an a-AlLaO$_{3}$/GaN stack was studied in dielectric-dependent PBE0 (remark: a learned potential made the glass), where its computed insulator gap equals 6.15 eV.

Within r2SCAN+rVV10, Im-3m Ta(110) on Pm-3m MgAg(110) is found to have a work of separation of 3.31 J/m², a shortest distance across of 2.87 Å and a contact potential of 0.786 eV.

Within r2SCAN, ZrOsGe in P$\bar{6}$2m, No. 189 is found to have an energy of formation of -0.69 eV per atom.

Immm Na2PtO2(001) on P-43m Cu3VS4(110) was studied in r2SCAN+rVV10, where its work of separation equals 1.02 J/m², its shortest distance across equals 1.84 Å and its interface dipole equals -0.869 eV.